Relaxed structures from a DFT study of Cu on Si's site at the C core of the 90° Shockley partial in SiC (F-43m)

They can include metastable forms and reference structures, such as a clean host or a free molecule. Learned potentials proposed many of the starting structures, and made any amorphous part.

The defect in the perfect supercell (C288CuSi287, charge -1, net moment 2 μB), relaxed in r2SCAN:
576
Lattice="16.0065 -15.0911 0 16.0065 15.0911 0 0 0 12.3218" pbc="T T T"
C 16.006 -13.207 0
Si 17.784 -12.577 0
C 12.449 -10.691 0
C 17.784 -10.691 0
Si 14.227 -10.063 0
Si 19.564 -10.06 -0.001
C 8.892 -8.174 0
C 14.227 -8.176 0
C 19.561 -8.175 0
Si 10.671 -7.547 0
Si 16.006 -7.548 0
C 10.671 -5.66 0
C 16.003 -5.661 0
C 21.319 -5.656 0.011
Si 7.115 -5.03 0
Si 12.449 -5.032 0
Si 17.783 -5.032 0.001
C 7.114 -3.144 0
C 12.449 -3.146 0
C 17.782 -3.145 0
C 23.105 -3.134 0.005
Si 3.557 -2.515 0
Si 8.892 -2.515 0
Si 14.228 -2.518 0
Si 19.563 -2.517 0
C 3.558 -0.629 0
C 8.893 -0.63 0
C 14.228 -0.632 0
C 19.561 -0.629 0
C 24.887 -0.61 0.011
C 30.234 -0.632 -0.001
Si 5.335 0.001 0
Si 10.671 0 0
Si 16.007 -0.002 0
Si 21.342 0 0
C 5.336 1.887 0
C 10.672 1.884 0
C 16.007 1.884 0
C 21.341 1.888 0
C 26.676 1.887 0
Si 7.115 2.518 -0.001
Si 12.452 2.512 0
Si 17.785 2.514 -0.001
Si 23.12 2.516 0
Si 28.454 2.512 -0.001
C 7.116 4.402 -0.001
C 12.454 4.393 0.001
C 17.786 4.4 -0.001
C 23.12 4.404 0
Si 14.229 5.028 0.001
Si 19.564 5.03 -0.001
Si 24.898 5.03 0
C 14.234 6.912 0.001
C 19.565 6.916 -0.001
Si 16.008 7.544 0
Si 21.343 7.546 -0.001
C 16.015 9.43 0.001
C 21.344 9.432 -0.001
Si 12.457 10.044 -0.001
Si 17.788 10.059 0
C 17.787 11.946 0
Si 16.004 15.088 -0.001
C 10.754 9.372 0.078
Si 15.115 -12.579 1.54
C 15.116 -10.692 1.54
C 20.454 -10.689 1.54
Si 11.559 -10.063 1.54
Si 16.895 -10.062 1.54
C 11.559 -8.175 1.54
C 16.894 -8.176 1.54
C 22.233 -8.172 1.538
Si 8.003 -7.546 1.54
Si 13.338 -7.548 1.54
Si 18.674 -7.545 1.54
C 8.004 -5.659 1.54
C 13.337 -5.661 1.54
C 18.665 -5.66 1.544
C 24.008 -5.655 1.533
Si 9.782 -5.031 1.54
Si 15.116 -5.033 1.54
Si 20.444 -5.03 1.544
Si 25.795 -5.036 1.513
C 4.448 -3.144 1.54
C 9.782 -3.145 1.54
C 15.116 -3.147 1.54
C 20.446 -3.142 1.544
C 25.783 -3.145 1.534
Si 6.225 -2.515 1.54
Si 11.56 -2.516 1.54
Si 16.895 -2.517 1.54
Si 22.227 -2.514 1.54
Si 27.561 -2.525 1.533
C 0.89 -0.63 1.54
C 6.225 -0.629 1.54
C 11.56 -0.631 1.54
C 16.895 -0.631 1.54
C 22.226 -0.624 1.544
C 27.564 -0.633 1.538
Si 2.667 0 1.54
Si 8.003 0.001 1.54
Si 13.34 -0.003 1.54
Si 18.674 -0.001 1.54
Si 24.005 0.006 1.544
Si 29.341 -0.006 1.538
C 2.668 1.886 1.54
C 8.004 1.886 1.54
C 13.341 1.881 1.54
C 18.674 1.886 1.54
C 24.005 1.894 1.544
C 29.344 1.884 1.54
Si 4.447 2.517 1.54
Si 9.783 2.516 1.54
Si 15.118 2.513 1.54
Si 20.453 2.515 1.54
Si 25.786 2.514 1.54
C 9.784 4.399 1.54
C 15.12 4.398 1.54
C 20.453 4.402 1.54
C 25.787 4.402 1.54
Si 6.228 5.035 1.538
Si 11.566 5.022 1.544
Si 16.897 5.029 1.54
Si 22.231 5.031 1.54
C 11.571 6.894 1.549
C 16.9 6.915 1.54
C 22.232 6.918 1.54
Si 13.342 7.543 1.542
Si 18.676 7.545 1.54
Si 8.01 7.553 1.533
C 13.364 9.428 1.55
C 18.679 9.431 1.54
Si 15.126 10.057 1.544
Si 20.454 10.061 1.54
C 15.12 11.945 1.54
Si 16.894 12.574 1.54
C 16.006 -13.206 3.08
Si 17.784 -12.577 3.08
C 12.448 -10.692 3.08
C 17.785 -10.69 3.08
Si 14.227 -10.063 3.08
Si 19.565 -10.06 3.08
C 8.892 -8.174 3.08
C 14.226 -8.177 3.08
C 19.564 -8.174 3.08
Si 10.67 -7.547 3.08
Si 16.006 -7.547 3.08
Si 21.346 -7.543 3.078
C 10.67 -5.66 3.08
C 16.002 -5.661 3.081
C 21.34 -5.658 3.081
Si 7.115 -5.03 3.08
Si 12.448 -5.032 3.08
Si 17.781 -5.032 3.082
Si 23.125 -5.031 3.075
C 7.115 -3.144 3.08
C 12.448 -3.146 3.08
C 17.781 -3.145 3.081
C 23.117 -3.143 3.08
C 28.455 -3.147 3.079
Si 3.557 -2.515 3.08
Si 8.893 -2.515 3.08
Si 14.227 -2.518 3.08
Si 19.561 -2.515 3.081
Si 24.9 -2.521 3.075
C 3.558 -0.629 3.08
C 8.893 -0.63 3.08
C 14.228 -0.633 3.08
C 19.56 -0.628 3.081
C 24.896 -0.629 3.081
C 30.234 -0.631 3.08
Si 5.335 0.001 3.08
Si 10.671 0 3.08
Si 16.006 -0.002 3.08
Si 21.34 0 3.081
Si 26.675 -0.006 3.078
C 5.336 1.887 3.08
C 10.672 1.884 3.08
C 16.007 1.883 3.08
C 21.34 1.888 3.081
C 26.676 1.884 3.08
Si 7.115 2.518 3.08
Si 12.452 2.51 3.082
Si 17.785 2.514 3.08
Si 23.118 2.517 3.082
Si 28.454 2.511 3.08
C 7.115 4.402 3.08
C 12.455 4.391 3.084
C 17.787 4.4 3.08
C 23.119 4.405 3.081
Si 8.896 5.034 3.079
Si 14.231 5.027 3.081
Si 19.564 5.03 3.08
Si 24.898 5.029 3.08
C 8.895 6.918 3.078
C 14.235 6.911 3.083
C 19.566 6.917 3.08
Si 10.677 7.544 3.076
Si 16.01 7.544 3.081
Si 21.343 7.546 3.08
C 10.673 9.43 3.083
C 16.018 9.43 3.084
C 21.345 9.433 3.08
Si 12.452 10.055 3.076
Si 17.79 10.059 3.082
C 17.787 11.947 3.08
Si 14.225 12.571 3.079
Si 16.004 15.088 3.08
Si 15.116 -12.579 4.62
C 15.117 -10.691 4.62
C 20.453 -10.689 4.62
Si 11.559 -10.064 4.62
Si 16.896 -10.062 4.62
C 11.559 -8.176 4.62
C 16.895 -8.176 4.62
C 22.232 -8.174 4.62
Si 8.003 -7.546 4.62
Si 13.338 -7.548 4.62
Si 18.675 -7.545 4.62
C 8.004 -5.659 4.62
C 13.336 -5.661 4.62
C 18.672 -5.659 4.62
C 24.009 -5.658 4.62
Si 9.782 -5.031 4.62
Si 15.114 -5.033 4.62
Si 20.454 -5.031 4.62
Si 25.791 -5.033 4.62
C 4.448 -3.144 4.62
C 9.782 -3.145 4.62
C 15.115 -3.147 4.62
C 20.45 -3.143 4.62
C 25.786 -3.145 4.62
Si 6.225 -2.514 4.62
Si 11.56 -2.516 4.62
Si 16.893 -2.517 4.62
Si 22.232 -2.517 4.62
Si 27.565 -2.522 4.62
C 0.889 -0.63 4.62
C 6.225 -0.628 4.62
C 11.56 -0.631 4.62
C 16.894 -0.63 4.62
C 22.228 -0.628 4.62
C 27.565 -0.632 4.62
Si 2.667 0 4.62
Si 8.004 0.001 4.62
Si 13.34 -0.004 4.62
Si 18.672 0 4.62
Si 24.009 -0.003 4.62
Si 29.343 -0.005 4.62
C 2.668 1.886 4.62
C 8.004 1.887 4.62
C 13.342 1.878 4.62
C 18.673 1.886 4.62
C 24.008 1.887 4.62
C 29.344 1.884 4.62
Si 4.447 2.516 4.62
Si 9.783 2.517 4.62
Si 15.119 2.512 4.62
Si 20.451 2.516 4.62
Si 25.787 2.512 4.62
C 9.784 4.401 4.62
C 15.122 4.396 4.62
C 20.453 4.403 4.62
C 25.787 4.4 4.62
Si 6.227 5.033 4.62
Si 11.564 5.028 4.62
Si 16.898 5.029 4.62
Si 22.23 5.032 4.62
C 11.564 6.912 4.62
C 16.901 6.914 4.62
C 22.232 6.919 4.62
Si 8.008 7.548 4.62
Si 13.341 7.543 4.62
Si 18.677 7.545 4.62
C 13.343 9.428 4.62
C 18.682 9.431 4.62
Si 15.12 10.057 4.62
Si 20.456 10.061 4.62
C 15.118 11.945 4.62
Si 16.894 12.574 4.62
C 16.006 -13.206 6.161
Si 17.784 -12.577 6.161
C 12.448 -10.692 6.16
C 17.785 -10.69 6.161
Si 14.227 -10.063 6.161
Si 19.565 -10.06 6.161
C 8.892 -8.174 6.16
C 14.226 -8.177 6.16
C 19.564 -8.174 6.161
Si 10.67 -7.547 6.16
Si 16.006 -7.547 6.16
Si 21.345 -7.543 6.162
C 10.67 -5.66 6.161
C 16.002 -5.661 6.159
C 21.34 -5.658 6.16
Si 7.115 -5.03 6.161
Si 12.448 -5.032 6.161
Si 17.781 -5.032 6.159
Si 23.125 -5.031 6.166
C 7.115 -3.144 6.161
C 12.448 -3.146 6.161
C 17.781 -3.145 6.159
C 23.117 -3.143 6.161
C 28.455 -3.148 6.163
Si 3.557 -2.515 6.16
Si 8.893 -2.515 6.161
Si 14.227 -2.518 6.161
Si 19.561 -2.515 6.16
Si 24.9 -2.521 6.166
C 3.558 -0.629 6.161
C 8.893 -0.63 6.161
C 14.228 -0.633 6.161
C 19.56 -0.628 6.159
C 24.896 -0.629 6.16
C 30.234 -0.631 6.161
Si 5.335 0.001 6.161
Si 10.671 0 6.161
Si 16.006 -0.002 6.161
Si 21.34 0 6.159
Si 26.675 -0.006 6.162
C 5.336 1.887 6.161
C 10.672 1.884 6.16
C 16.007 1.883 6.161
C 21.34 1.888 6.159
C 26.676 1.884 6.161
Si 7.115 2.518 6.161
Si 12.452 2.51 6.159
Si 17.785 2.514 6.161
Si 23.118 2.518 6.159
Si 28.454 2.511 6.161
C 7.115 4.402 6.161
C 12.455 4.391 6.157
C 17.787 4.4 6.161
C 23.119 4.405 6.159
Si 8.896 5.034 6.162
Si 14.231 5.027 6.159
Si 19.564 5.03 6.161
Si 24.898 5.029 6.16
C 8.895 6.918 6.162
C 14.235 6.911 6.158
C 19.566 6.917 6.161
Si 10.677 7.544 6.165
Si 16.01 7.544 6.159
Si 21.343 7.546 6.161
C 10.673 9.43 6.158
C 16.018 9.43 6.157
C 21.345 9.433 6.161
Si 12.452 10.055 6.165
Si 17.79 10.059 6.159
C 17.787 11.947 6.16
Si 14.225 12.571 6.162
Si 16.004 15.088 6.161
Si 15.115 -12.579 7.701
C 15.116 -10.692 7.701
C 20.453 -10.689 7.701
Si 11.559 -10.063 7.701
Si 16.895 -10.062 7.701
C 11.559 -8.175 7.701
C 16.894 -8.176 7.7
C 22.233 -8.173 7.702
Si 8.003 -7.546 7.701
Si 13.338 -7.548 7.701
Si 18.674 -7.546 7.701
C 8.004 -5.659 7.701
C 13.337 -5.661 7.701
C 18.664 -5.66 7.697
C 24.008 -5.656 7.707
Si 9.782 -5.031 7.701
Si 15.116 -5.033 7.701
Si 20.444 -5.03 7.697
Si 25.795 -5.036 7.728
C 4.448 -3.144 7.701
C 9.782 -3.145 7.701
C 15.116 -3.147 7.701
C 20.446 -3.142 7.697
C 25.783 -3.145 7.707
Si 6.225 -2.515 7.701
Si 11.56 -2.516 7.701
Si 16.895 -2.517 7.701
Si 22.227 -2.514 7.7
Si 27.561 -2.525 7.708
C 0.89 -0.63 7.701
C 6.225 -0.629 7.701
C 11.56 -0.631 7.701
C 16.895 -0.631 7.701
C 22.226 -0.624 7.697
C 27.564 -0.633 7.702
Si 2.667 0 7.701
Si 8.003 0.001 7.701
Si 13.34 -0.003 7.701
Si 18.674 -0.001 7.701
Si 24.005 0.006 7.697
Si 29.341 -0.006 7.702
C 2.668 1.886 7.701
C 8.004 1.886 7.701
C 13.341 1.881 7.701
C 18.674 1.886 7.701
C 24.005 1.894 7.696
C 29.344 1.884 7.701
Si 4.447 2.517 7.701
Si 9.783 2.516 7.701
Si 15.118 2.513 7.701
Si 20.453 2.515 7.7
Si 25.786 2.514 7.701
C 9.784 4.399 7.701
C 15.12 4.398 7.7
C 20.453 4.402 7.701
C 25.787 4.402 7.7
Si 6.227 5.035 7.702
Si 11.566 5.022 7.697
Si 16.897 5.029 7.701
Si 22.231 5.031 7.7
C 11.572 6.894 7.691
C 16.9 6.915 7.7
C 22.232 6.918 7.701
Si 13.342 7.543 7.698
Si 18.676 7.545 7.701
Si 8.009 7.552 7.708
C 13.364 9.428 7.691
C 18.679 9.432 7.7
Si 15.126 10.057 7.697
Si 20.454 10.061 7.701
C 15.12 11.945 7.701
Si 16.894 12.574 7.701
C 16.006 -13.207 9.241
Si 17.784 -12.577 9.241
C 12.449 -10.691 9.241
C 17.784 -10.691 9.241
Si 14.227 -10.063 9.241
Si 19.564 -10.06 9.242
C 8.892 -8.174 9.241
C 14.227 -8.176 9.241
C 19.561 -8.175 9.241
Si 10.671 -7.547 9.241
Si 16.006 -7.547 9.241
Si 21.343 -7.54 9.242
C 10.671 -5.66 9.241
C 16.003 -5.661 9.241
C 21.319 -5.656 9.229
Si 7.115 -5.03 9.241
Si 12.449 -5.032 9.241
Si 17.783 -5.032 9.241
Si 23.11 -5.022 9.248
C 28.455 -3.154 9.243
C 7.115 -3.144 9.241
C 12.449 -3.146 9.241
C 17.782 -3.145 9.241
C 23.105 -3.134 9.236
Si 3.557 -2.515 9.241
Si 8.892 -2.515 9.241
Si 14.228 -2.517 9.241
Si 19.563 -2.517 9.241
Si 24.886 -2.51 9.248
C 3.558 -0.629 9.241
C 8.893 -0.63 9.241
C 14.228 -0.632 9.241
C 19.561 -0.629 9.241
C 24.887 -0.61 9.229
C 30.234 -0.632 9.241
Si 5.335 0.001 9.241
Si 10.671 0 9.241
Si 16.007 -0.002 9.241
Si 21.342 0 9.241
Si 26.671 -0.005 9.242
C 5.336 1.886 9.241
C 10.672 1.884 9.241
C 16.007 1.884 9.241
C 21.341 1.888 9.24
C 26.676 1.887 9.241
Si 7.115 2.518 9.241
Si 12.452 2.512 9.241
Si 17.785 2.514 9.241
Si 23.12 2.516 9.24
Si 28.454 2.512 9.242
C 7.116 4.402 9.242
C 12.454 4.393 9.24
C 17.786 4.4 9.241
C 23.12 4.404 9.241
Si 8.896 5.038 9.243
Si 14.229 5.028 9.24
Si 19.564 5.03 9.241
Si 24.898 5.03 9.241
C 8.9 6.919 9.243
C 14.234 6.912 9.24
C 19.565 6.917 9.241
Si 10.688 7.543 9.242
Si 16.008 7.544 9.24
Si 21.343 7.546 9.241
C 10.753 9.372 9.163
C 16.015 9.43 9.24
C 21.344 9.432 9.241
Si 12.457 10.043 9.242
Si 17.788 10.059 9.241
C 17.787 11.946 9.241
Si 14.22 12.568 9.243
Si 16.003 15.088 9.241
Si 15.116 -12.578 10.781
C 15.117 -10.691 10.781
C 20.452 -10.691 10.781
Si 11.56 -10.063 10.781
Si 16.895 -10.062 10.781
C 11.56 -8.175 10.781
C 16.894 -8.176 10.781
C 22.228 -8.177 10.781
Si 8.003 -7.546 10.781
Si 13.338 -7.548 10.781
Si 18.674 -7.546 10.781
Si 24.02 -7.519 10.781
C 8.004 -5.659 10.781
C 13.337 -5.661 10.781
C 18.667 -5.66 10.781
C 23.882 -5.665 10.781
Si 9.782 -5.031 10.781
Si 15.116 -5.033 10.781
Si 20.45 -5.032 10.781
Cu 25.788 -5.032 10.782
C 4.448 -3.144 10.781
C 9.782 -3.145 10.781
C 15.116 -3.146 10.781
C 20.447 -3.143 10.781
C 25.75 -3.024 10.781
Si 6.225 -2.515 10.781
Si 11.56 -2.516 10.781
Si 16.895 -2.517 10.781
Si 22.229 -2.515 10.781
Si 27.544 -2.536 10.781
C 0.889 -0.63 10.781
C 6.225 -0.629 10.781
C 11.56 -0.631 10.781
C 16.895 -0.631 10.781
C 22.227 -0.625 10.781
C 27.567 -0.627 10.781
Si 2.666 -0.001 10.781
Si 8.003 0.001 10.781
Si 13.34 -0.003 10.781
Si 18.675 -0.002 10.781
Si 24.009 0.001 10.781
Si 29.341 -0.005 10.781
C 2.667 1.885 10.781
C 8.004 1.886 10.781
C 13.341 1.881 10.781
C 18.674 1.886 10.781
C 24.007 1.892 10.781
C 29.345 1.886 10.781
Si 4.446 2.516 10.781
Si 9.783 2.517 10.781
Si 15.118 2.513 10.781
Si 20.453 2.515 10.781
Si 25.787 2.514 10.781
C 9.785 4.4 10.781
C 15.12 4.398 10.781
C 20.453 4.402 10.781
C 25.788 4.402 10.781
Si 6.226 5.034 10.781
Si 11.566 5.027 10.781
Si 16.896 5.029 10.781
Si 22.231 5.031 10.781
C 11.573 6.9 10.781
C 16.899 6.915 10.781
C 22.232 6.918 10.781
Si 13.342 7.542 10.781
Si 18.675 7.545 10.781
C 13.357 9.424 10.781
C 18.679 9.431 10.781
Si 15.121 10.056 10.781
Si 20.454 10.061 10.781
C 15.119 11.944 10.781
Si 16.894 12.573 10.781
Si 21.343 -7.54 12.32
Si 23.11 -5.021 12.314
C 28.455 -3.153 12.319
Si 24.886 -2.51 12.314
Si 26.671 -0.005 12.32
Si 8.896 5.038 12.32
C 8.9 6.92 12.319
Si 10.689 7.543 12.321
Si 14.221 12.569 12.32
